DFT results

compound	space group	system	theory	remark	formation enthalpy [eV]
Pt₂GeSi	Pmc2₁, #26	neutral Ge vacancy (VGe) (site 1 of 2), pure-element reservoirs, 32-atom supercell	r2SCAN	-	0.8
Y₆Au₅Sn	Cmmm, #65	neutral Y self-interstitial (Yᵢ), pure-element reservoirs, 36-atom supercell	PBEsol	-	2.5
Ba₂PbRuO₆	I4/m, #87	neutral O vacancy (VO) (6-fold site), pure-element reservoirs, 30-atom supercell	PBEsol	-	2.0
Ga₈PAs₄Sb₃	Cm, #8	neutral P on the Sb site (PSb) (site 1 of 3), pure-element reservoirs, 32-atom supercell	LDA	doubtful: it includes the strain energy of another functional's geometry	-0.2
Nb3Mn8Ir	P3m1	neutral Nb vacancy (next to 1 Ir, 12 Mn and 3 Nb), 36-atom cell, from the pure elements	r2SCAN+rVV10	-	3.7
In₂GaPAs₂	P3m1, #156	neutral Ga vacancy (VGa) (next to 3 As and 1 P), pure-element reservoirs, 48-atom supercell	r2SCAN	-	3.8
HfPd₃Ga₂	P-3m1, #164	neutral Pd vacancy (VPd) (next to 7 Ga, 1 Hf and 6 Pd), pure-element reservoirs, 36-atom supercell	PBEsol	-	1.4
Sc2GeSe4	R3m	neutral Se vacancy (site 1 of 4), 28-atom cell, from the pure elements	HSE06	doubtful: it includes the strain energy of another functional's geometry	2.6